Compound & Symmetry & Functional & Shear modulus [GPa] & Elastic modulus (E) [GPa] \\
\hline
HfTiMn$_3$Si & R3m & r2SCAN & 104 & 236 \\
ordered Zr$_{0.5}$Ti$_{0.5}$Mn$_2$ & F$\bar{4}$3m & PBEsol & 55 & 152 \\
TiMnFe$_4$ & F$\bar{4}$3m & r2SCAN & 86 & 218 \\
AlVO$_3$ & P$\bar{1}$ & r2SCAN+U & 85 & 222 \\
K2CaTe2 & Ibam & r2SCAN+rVV10 & 6 & 16 \\
Na2MnCoH6 & Fm-3m & r2SCAN & 47 & 115 \\
AgZn2AlTe4 & I-42m & r2SCAN+rVV10 & 21 & 55 \\
Li$_4$CoFeS$_4$ & P3m1 & r2SCAN & 14 & 39 \\
Ba2Sr3(BO3)3Cl & C2221 & r2SCAN & 25 & 67 \\
Sc8Fe3Ru4 & Pm-3m & PBEsol & 40 & 109 \\
BaIr2O6 & P-31m & r2SCAN & 33 & 90 \\
β-silver cadmium iodide & I$\bar{4}$2m & r2SCAN+rVV10 & 5 & 14 \\
Ir$_3$WO$_8$ & Immm & r2SCAN & 91.7 & 248 \\
Pt3Si & Pnma & r2SCAN & 49 & 136 \\
Li$_3$Sc$_4$Cr$_3$O$_6$(CO$_3$)$_6$ & P$\bar{1}$ & r2SCAN & 40 & 101 \\
SrCuF$_4$ & I4/mcm & r2SCAN & 28 & 74 \\
Ta$_4$NiH$_5$ & F222 & r2SCAN & 49 & 136 \\
KCoSe$_2$ & C2/c & r2SCAN+rVV10 & 11 & 29 \\
HoCu4Au & F-43m & r2SCAN & 47 & 126 \\
manganese disilicide & C2/m & r2SCAN & 150 & 362 \\
rhenium dinitride & Fd$\bar{3}$m & r2SCAN & 22 & 62 \\
dititanium oxide & Pnnm & r2SCAN & 131 & 321 \\
MnFe3O2(PO4)2 & P21/c & r2SCAN+U & 49 & 132 \\
Cu$_4$AgZn$_4$Ga & P4/m & r2SCAN+rVV10 & 40 & 109 \\